Crystal; System; Theory; Remark; Electronic reaction energy ΔE_r [eV]; ΔG at 200 °C with each gas at 1 bar [eV]; ΔG at 300 °C with each gas at 1 bar [eV]; ΔG at 400 °C with each gas at 1 bar [eV]
reaction 2 Rh(acac)3(g) + 9 Al(CH3)3(g) → Rh2Al9(s) + 6 CH3CHCH2(g) + 6 C2H4(g) + 15/2 C2H2(g) + 12 CO(g) + 24 H2(g); acac: acetylacetonate; r2SCAN+rVV10//rev-vdW-DF2; this method missed its lab check, putting depositions too far uphill; 45.91; 12.59; 6.84; 1.09
the reaction 2 Ni(CH2CHCH2)Cp(g) + SiHCl3(g) + 3 H2(g) → Ni2Si(s) + 2 CpH(g) + 2 CH3CHCH2(g) + 3 HCl(g); -; optB88-vdW//rev-vdW-DF2; this method missed its lab check, putting depositions too far uphill; -1.14; -1.90; -2.12; -2.33
the reaction Ru(C6H6)(chd)(g) + 31 O3(g) → Ru(s) + 12 CO2(g) + 31 O2(g) + 7 H2O(g); chd: 1,3-cyclohexadiene; optB88-vdW//rev-vdW-DF2; this method missed its lab check, putting depositions too far uphill; -107.48; -119.47; -122.10; -124.65
the reaction PtF6(g) + 5/2 SiH2Cl2(g) → PtSi(s) + 3/2 SiF4(g) + 5 HCl(g); -; RPBE//rev-vdW-DF2; this method missed its lab check, putting depositions too far uphill; -13.25; -14.93; -15.27; -15.61